Calculated properties

VASP (PBEsol with hybrid band edges) gives WSe2, doped with 10^20.55 cm⁻³ Ta, grown at 1100 °C with anion share 0.7 (remark: an upper limit) a log₁₀ of the concentration of compensating charges in cm⁻³ of 12. VASP (PBEsol with hybrid band edges) gives WS2, doped with 10^20.46 cm⁻³ Nb, grown at 1100 °C with anion share 0.85 (remark: an upper limit) a log₁₀ of the concentration of compensating charges in cm⁻³ of 12. HSE (25% exact exchange in Si, 33% in Ge) defect energies in mass action predicts that Ge:Ga ([Ga] = 10^20.15 cm⁻³) grown at 750 °C (remark: an upper limit) has a log₁₀ of the concentration of compensating charges in cm⁻³ of 12.